DFT results

According to r2SCAN+rVV10, the etch step (*Ge)(*Si)SiF2 → the surface without it + SiF2(g) (SiF2 leaving; once the site has reacted with 1 F2; Ge in place of one of the site's Si neighbours) on Si(100)-(2×1):F with one F on each dimer atom (1.18 nm^2 surface supercell) (remark: not checked against measurements) has a reaction energy (to the adsorbed products, before desorption) of 2.72 eV.

At the optB88-vdW//rev-vdW-DF2 level, the reaction Ir(MeCp)(cod)* → Ir(cyclo[CCH2CH2CHCHCH2CH2CH])(MeCp)* + H* on Ir(211) (cod: 1,5-cyclooctadiene) (remark: this method puts whole depositions too far uphill) shows a reaction energy (each species adsorbed separately) of -1.32 eV.

At the r2SCAN+rVV10 level, the etch step *TiF2 + HF(g) → *TiF2-F + H (on 1 O) (HF splitting its H-F bond; once the site has reacted with 2 HF) on bare TiO2-terminated tetragonal SrTiO3(001) (1.21 nm^2 surface supercell) (remark: not checked against measurements; other bonds change too; the product isn't quite the equation's; the reference surface relaxed to a lower form) shows a reaction energy (from the separated reactants to the product) of -1.92 eV.

At the optB88-vdW//rev-vdW-DF2 level, the reaction Ru(OH)* → RuO* + H* on Ru(0001) (remark: this method puts whole depositions too far uphill) shows a reaction energy (each species adsorbed separately) of 0.14 eV.

According to RPBE//rev-vdW-DF2, the reaction NiCl* → Ni* + Cl* on Al/Ni-terminated NiAl(110) precovered with 7.5 AlCl per nm² (cell cross-section 0.94 nm^2) (remark: this method puts whole depositions too far uphill; the layer rearranges into a higher form than its reference, and a lower one may exist; an adsorbed state may be short-lived) has a reaction energy (each species adsorbed separately) of -0.34 eV.

According to HSE06-D3(BJ)//r2SCAN+rVV10, the reaction [C5H12O2Si]H* + RuO4 → [C5H12O2Si]ORuO2(OH)* at a full inhibitor layer of trimethoxy(propyl)silane (bound by Si(nPr)(OMe)3 + H* → SiC5H13O2* + CH4O; 2.8 per nm²) on a-SiO2 (4.1 OH/nm²) (simulation cell cross-section 1.45 nm²) (remark: not checked against measurements; one patch of a glass that a learned potential made; the slab has a lower form) has a reaction energy (from the separated reactants to the adsorbed products) of -1.89 eV.

At the optB88-vdW//rev-vdW-DF2 level, bond scission in Mo(NH3)Cl* to give MoCl* and NH3* on a β-Mo2N(001) slab terminated by Mo and N atoms (remark: this method puts whole depositions too far uphill; the program warned about an electronic state) shows a reaction energy (each species adsorbed separately) of -0.12 eV.

At the RPBE//rev-vdW-DF2 level, the reaction SiH2SiH2* → 2 SiH2* on Si-terminated C49-TiSi2(021) (axes a < c < b) (remark: not checked against measurements) shows a reaction energy (each species adsorbed separately) of 0.53 eV.

At the r2SCAN+rVV10//rev-vdW-DF2 level, the surface dissociation step AlHI* + * → AlH* + I* on Al/Ir-terminated IrAl(110) (remark: this method puts whole depositions too far uphill; a bond is so stretched that an adsorbate may be little more than its pieces) shows a reaction energy (each species adsorbed separately) of 0.24 eV.

According to rev-vdW-DF2//r2SCAN+rVV10, the reaction SiMe2(nBu)(NMe2) → SiMe2(nBu)* + NMe2* (SiMe2(nBu)(NMe2) = butyl(dimethylamino)dimethylsilane) on clean molybdenum (110) surface (simulation cell cross-section 1.12 nm²) (remark: not checked against measurements) has a reaction energy (from the separated reactants to the adsorbed products, with the surface annealed) of -2.07 eV.

At the optB88-vdW//r2SCAN+rVV10 level, the reaction butanal → C4H7O* + H* (as an enolate) on amorphous WO3 with 4.1 OH per nm² (a model of tungsten's native oxide) (1.46 nm² cell) (remark: not checked against measurements; one patch of a glass that a learned potential made) shows a reaction energy (from the separated reactants to the adsorbed products) of -0.36 eV.

According to RPBE//rev-vdW-DF2, H2(ads) + Cl(ads) → HCl(ads) + H(ads) on Co/Si-terminated CoSi2(110) (remark: not checked against measurements) has a reaction energy (each species adsorbed separately) of 0.85 eV.

At the r2SCAN+rVV10//rev-vdW-DF2 level, splitting of Al(CH2CHCH2)(C2H5)* into Al(CH2CHCH2)* + C2H5* on the mixed aluminum/cobalt-terminated CoAl(110) surface (remark: this method puts whole depositions too far uphill; the slab's lower magnetic state isn't used) shows a reaction energy (each species adsorbed separately) of 0.00 eV.

According to optB88-vdW//r2SCAN+rVV10, the reaction triazole → C2H2N3* + H* (by N-H scission; triazole = 1,2,4-triazole) on clean tungsten (110) surface (simulation cell cross-section 1.13 nm²) (remark: not checked against measurements) has a reaction energy (from the separated reactants to the adsorbed products, with the surface annealed) of -2.36 eV.

At the HSE06-D3(BJ)//r2SCAN+rVV10 level, the reaction Hf(NMe2)4 → HfC8H24N4(H)* (in which the surface's O-H bond parts, with what it took from the surface in brackets; Hf(NMe2)4 = tetrakis(dimethylamido)hafnium) at a full inhibitor layer of acetylacetone (enol) (bound by Hacac + OH* → C5H7O2* + H2O; 3.3 per nm²), less one molecule per cell, on a-HfO2 (6.7 OH/nm²) (simulation cell cross-section 1.19 nm²) (remark: not checked against measurements; one patch of a glass that a learned potential made) shows a reaction energy (from the separated reactants to the adsorbed products) of -0.78 eV.

According to RPBE//r2SCAN+rVV10, the reaction Cl* + H* → HCl(g) (recombinative desorption) at neighbouring atoms of two dimers in one row (Si-Cl and Si-H) on Si(001)-(2×1), otherwise clean, 1 subsurface C atom under the site (periodic surface cell, 2.36 nm²) (remark: not checked against measurements; a bare dimer is flat rather than buckled in some state; a state with two lone dangling bonds may have a lower, spin-polarized form) has a reaction energy (to the separated products) of 2.50 eV, a reaction energy (to the adsorbed products, before desorption) of 2.55 eV and a desorption energy of the gaseous product of -0.04 eV.

According to HSE06-D3(BJ)//r2SCAN+rVV10, the reaction O-H* + Hf(MeCp)2Me(OMe) → O-Hf(MeCp)2Me* + MeOH (Hf(MeCp)2Me(OMe) = methoxo(methyl)bis(methylcyclopentadienyl)hafnium) on amorphous Al2O3 with 7.2 OH per nm² (2.22 nm² cell) (remark: not checked against measurements; one patch of a glass that a learned potential made; the slab has a lower form) has a reaction energy (from the separated reactants to the adsorbed products) of -1.57 eV, a reaction energy (from the separated reactants to the separated products) of -1.02 eV and a desorption energy of the gaseous product of 0.55 eV.

At the HSE06-D3(BJ)//r2SCAN+rVV10 with a ωB97M-V cluster correction level, the reaction Sn (second layer) + Si (top layer) → Sn (top layer) + Si (second layer) (direct exchange between the top two layers; the two bonded atoms swap places directly, with no adatom or vacancy to help) on H-covered Si(001)-2×1, strained by −1.5% in its plane (periodic surface cell, 2.29 nm²) (remark: not checked against measurements) shows a reaction energy of 0.04 eV.

According to ωB97M-V//r2SCAN+rVV10, the reaction MoO2Cl2 → MoO2Cl* + Cl* on Mo native oxide, modeled as a-MoO3 with 4.1 OH/nm² (simulation cell cross-section 1.46 nm²) (remark: not checked against measurements; one patch of a glass that a learned potential made; the product isn't quite the equation's) has a reaction energy (from the separated reactants to the adsorbed products) of -0.38 eV.

According to optB88-vdW//rev-vdW-DF2, N(CH3)3 transfer from adsorbed AlH3(N(CH3)3) to the Al-terminated RuAl(100) surface (leaving adsorbed AlH3) (remark: this method puts whole depositions too far uphill) has a reaction energy (each species adsorbed separately) of 0.09 eV.

According to r2SCAN+rVV10, the reaction [C5H7O2]* + MoO2Br2 → Br* + [C5H7O2]MoO2Br at a full inhibitor layer of acetylacetone (enol) (bound by Hacac + NH2* → C5H7O2* + NH3; 3.4 per nm²) on a-Si3N4 with an areal density of 4.3 per nm² for NH2 and 4.3 per nm² for NH (simulation cell cross-section 1.16 nm²) (remark: not checked against measurements; its edge-sharing tetrahedra may be unusually reactive; one patch of a glass that a learned potential made; the slab has a lower form) has a reaction energy (from the separated reactants to the adsorbed products) of -0.74 eV and a reaction energy (from the separated reactants to the separated products) of 0.13 eV.

According to rev-vdW-DF2//r2SCAN+rVV10, the reaction O-[C5H13O2Si]* + Hf(NMe2)4 → O-Hf(NMe2)3* + [C5H13O2Si]NMe2 (Hf(NMe2)4 = tetrakis(dimethylamido)hafnium) at a full inhibitor layer of trimethoxy(propyl)silane (bound by Si(nPr)(OMe)3 + H* → SiC5H13O2* + CH4O; 1.6 per nm²) on a-Ta2O5 (4.7 OH/nm²) (simulation cell cross-section 1.27 nm²) (remark: not checked against measurements; one patch of a glass that a learned potential made; other bonds change too; the slab has a lower form) has a reaction energy (from the separated reactants to the adsorbed products) of -0.31 eV.

At the RPBE//rev-vdW-DF2 level, the surface reaction CH3CH2OH(ads) + I(ads) → CH3CH2O(ads) + HI(ads) on Cu(111) (remark: not checked against measurements) shows a reaction energy (each species adsorbed separately) of 1.63 eV.

At the RPBE//rev-vdW-DF2 level, the reaction Al(N(CH3)2)* + H* → Al* + HN(CH3)2* on Al-terminated γ-TiAl(110) (remark: this method puts whole depositions too far uphill) shows a reaction energy (each species adsorbed separately) of 0.60 eV.